In the lab, unstrained O4TiZn2 (cubic inverse spinel, Fd-3m) shows an optical gap of 3.56 eV (direct Tauc plot, phase assigned within multiphase powder, diffuse reflectance Tauc plot). AM05 gives O4TiZn2 (space group C2/m) (in the Zn2HfO4 lattice) a calculated VBM–CBM gap of 2.1 eV.